Computed values

formula; space group; system; functional; remark; result
Cd1 Cl4 Mg1; -; two-dimensional crystal, +0.75% biaxial strain in its plane; DFT (PBEsol); -; "mean NN distance 2.541 Å; distance between the outermost atomic planes 2.899 Å; smallest first-neighbour distance of chlorine 2.490 Å; longest Cl–X distance (X = first-shell neighbor) 2.652 Å"
Mn2 P1 S6 Sb1; -; two-dimensional crystal, on the lattice of Mn2PAsS6; DFT (PBE); -; "mean NN distance 2.221 Å; distance between the outermost atomic planes 3.416 Å; average nearest-neighbor distance at the 4-coordinate Sb site 2.608 Å"
C2 Si1 Sn1; P3m1, No. 156; -2.25% biaxial strain in the (0001) plane, other dimensions held; DFT (PBEsol); -; "mean NN distance 1.929 Å; smallest first-neighbour distance of tin 2.069 Å; longest Sn–X distance (X = first-shell neighbor) 2.177 Å"
PdNiSi2; Pmn21; -3.6% biaxial strain in the (010) plane, other dimensions held; DFT (PBEsol); -; "mean NN distance 2.285 Å; smallest first-neighbour distance of nickel 2.270 Å; longest Ni–X distance (X = first-shell neighbor) 2.810 Å"
In1 Sb1 Se1 Te2; -; two-dimensional crystal, +6% biaxial strain in its plane; DFT (PBE); -; "mean NN distance 2.983 Å; distance between the outermost atomic planes 6.507 Å; smallest first-neighbour distance of selenium 2.897 Å; longest Se–X distance (X = first-shell neighbor) 2.897 Å"
Ca1 Pb2; P6_3/mmc, No. 194; on the lattice of CaIn2; DFT (PBEsol); -; "mean NN distance 3.000 Å; average nearest-neighbor distance at the 10-coordinate Pb site 3.228 Å"
B1 H2 O3 Rb1 Zn2; R32, No. 155; on the lattice of RbZn2BO3F2; r2SCAN meta-GGA; -; "mean NN distance 1.654 Å; avg. 1NN shell distance (H site) 1.587 Å"
NbSn2SSe5; -; sheet; DFT (PBE); -; "mean NN distance 2.607 Å; distance between the outermost atomic planes 3.380 Å; a 3.721 Å; b-axis lattice constant 20.21 Å; average nearest-neighbor distance at the 6-coordinate Nb site 2.626 Å"
rutile iridium(IV) oxide; -; +2% uniaxial strain along [001], other dimensions held; DFT (PBE); -; "mean NN distance 1.991 Å; smallest first-neighbour distance of oxygen 1.991 Å; longest O–X distance (X = first-shell neighbor) 2.033 Å"
Cr2 Mo1 N4 W1; Cm, No. 8; +2.4% biaxial strain in the (100) plane, other dimensions held; DFT (PBE); -; "mean NN distance 2.104 Å; smallest first-neighbour distance of tungsten 2.113 Å; longest W–X distance (X = first-shell neighbor) 2.176 Å"
Fe4CoO5; I4/mmm; +4.5% shear strain between [110] and [001]; DFT (PBEsol); doubtful: the cells may differ in a second way, such as a distortion that only some of them made, so their differences needn't come from the stated change; "mean NN distance 2.082 Å; smallest first-neighbour distance of oxygen 2.042 Å; longest O–X distance (X = first-shell neighbor) 2.254 Å"
Al1 Mn2 Sb1; P2_1, No. 4; +1.6% biaxial strain in the (100) plane, other dimensions held; DFT (PBE); -; "mean NN distance 2.558 Å; smallest first-neighbour distance of manganese 2.530 Å; longest Mn–X distance (X = first-shell neighbor) 3.191 Å"